We ran DFT (r2SCAN) on SrNiCu2 in R-3m and found that its ωp is 4.77 eV, its r.m.s. Fermi speed is 6.26 ×10⁵ m/s, its ρλ is 14.0 ×10⁻¹⁶ Ω m², its lowest free-carrier plasma energy is 3.03 eV, its maximum Drude plasma frequency is 5.44 eV and its ρλ along the most favorable axis is 11.0 ×10⁻¹⁶ Ω m².
When MgAl11 in P6/mmm is calculated with DFT (r2SCAN), the ωp is 9.70 eV, the r.m.s. Fermi speed is 12.5 ×10⁵ m/s, the ρλ is 6.88 ×10⁻¹⁶ Ω m², the lowest free-carrier plasma energy is 9.22 eV, the maximum Drude plasma frequency is 9.92 eV and the ρλ along the most favorable axis is 6.80 ×10⁻¹⁶ Ω m².
When ordered Ba0.375Sr0.5Ca0.125 in Immm is calculated with DFT (r2SCAN), the ωp is 1.60 eV, the r.m.s. Fermi speed is 3.18 ×10⁵ m/s, the ρλ is 67.1 ×10⁻¹⁶ Ω m², the lowest free-carrier plasma energy is 1.35 eV, the maximum Drude plasma frequency is 2.00 eV and the ρλ along the most favorable axis is 45.2 ×10⁻¹⁶ Ω m².
We ran DFT (r2SCAN) on BaPdCuGe2 in I-4m2 and found that its ωp is 4.81 eV, its r.m.s. Fermi speed is 5.80 ×10⁵ m/s, its ρλ is 13.2 ×10⁻¹⁶ Ω m², its lowest free-carrier plasma energy is 4.47 eV, its maximum Drude plasma frequency is 4.97 eV and its ρλ along the most favorable axis is 11.4 ×10⁻¹⁶ Ω m².
When Ir2TaIn in P4/mmm is calculated with DFT (r2SCAN), the ωp is 6.19 eV, the r.m.s. Fermi speed is 6.87 ×10⁵ m/s, the ρλ is 9.77 ×10⁻¹⁶ Ω m², the lowest free-carrier plasma energy is 5.85 eV, the maximum Drude plasma frequency is 6.82 eV and the ρλ along the most favorable axis is 9.72 ×10⁻¹⁶ Ω m².
We ran DFT (r2SCAN) on Cr2SbS2 in P2_1/m and found that its ωp is 2.25 eV, its r.m.s. Fermi speed is 3.75 ×10⁵ m/s, its ρλ is 38.7 ×10⁻¹⁶ Ω m², its lowest free-carrier plasma energy is 1.07 eV, its maximum Drude plasma frequency is 3.31 eV and its ρλ along the most favorable axis is 19.1 ×10⁻¹⁶ Ω m².
When Ca8Bi5P in I-4 is calculated with r2SCAN+rVV10, the ωp is 1.89 eV, the r.m.s. Fermi speed is 2.55 ×10⁵ m/s, the ρλ is 39.6 ×10⁻¹⁶ Ω m², the lowest free-carrier plasma energy is 1.80 eV, the maximum Drude plasma frequency is 1.94 eV and the ρλ along the most favorable axis is 36.5 ×10⁻¹⁶ Ω m².
When AuSe in C2/c is calculated with DFT (r2SCAN), the ωp is 4.80 eV, the r.m.s. Fermi speed is 8.95 ×10⁵ m/s, the ρλ is 20.0 ×10⁻¹⁶ Ω m², the lowest free-carrier plasma energy is 2.01 eV, the maximum Drude plasma frequency is 7.74 eV and the ρλ along the most favorable axis is 7.98 ×10⁻¹⁶ Ω m².
When ordered LaSn0.5Ge0.5 in P2_1/m is calculated with DFT (r2SCAN), the ωp is 2.80 eV, the r.m.s. Fermi speed is 3.52 ×10⁵ m/s, the ρλ is 23.3 ×10⁻¹⁶ Ω m², the lowest free-carrier plasma energy is 1.34 eV, the maximum Drude plasma frequency is 4.03 eV and the ρλ along the most favorable axis is 11.1 ×10⁻¹⁶ Ω m².
When MgCo2Sn4 in R-3m is calculated with DFT (r2SCAN), the ωp is 4.62 eV, the r.m.s. Fermi speed is 5.79 ×10⁵ m/s, the ρλ is 13.6 ×10⁻¹⁶ Ω m², the lowest free-carrier plasma energy is 2.41 eV, the maximum Drude plasma frequency is 5.39 eV and the ρλ along the most favorable axis is 10.1 ×10⁻¹⁶ Ω m².
We ran DFT (r2SCAN) on Ir3PtGe4 in Pm and found that its ωp is 3.94 eV, its r.m.s. Fermi speed is 5.54 ×10⁵ m/s, its ρλ is 19.4 ×10⁻¹⁶ Ω m², its lowest free-carrier plasma energy is 2.27 eV, its maximum Drude plasma frequency is 5.55 eV and its ρλ along the most favorable axis is 10.9 ×10⁻¹⁶ Ω m².
We ran DFT (r2SCAN) on Sr6Al2Sn in Immm and found that its ωp is 1.88 eV, its r.m.s. Fermi speed is 3.22 ×10⁵ m/s, its ρλ is 54.5 ×10⁻¹⁶ Ω m², its lowest free-carrier plasma energy is 1.26 eV, its maximum Drude plasma frequency is 2.68 eV and its ρλ along the most favorable axis is 39.1 ×10⁻¹⁶ Ω m².